With hybrid DFT (HSE06), we obtain for an O vacancy with added OH near the interface of SiO2 on Si(001) (model 2) (0.8 Å from interface 1 on the Si side) (remark: one site in one model; one charge is only metastable; a lower structure may be missing; this method missed its lab check) an E_t − E_v (+1/0), Si of 1.31 eV and an E_t − E_v (+1/-1), Si of 1.14 eV.

With TASK, we obtain for an O vacancy with added 2 H near the interface of La-doped HfO2/SiO2 on Si(001) (0.2 Å on the HfO2 side of interface 2, the first interface of SiO2 with HfO2) (remark: one site in one model; one charge is only metastable; the same calculation in HSE06 missed its lab check) an E_t − E_v (+2/+1), Si of 2.02 eV and an E_t − E_v (+1/0), Si of -1.01 eV.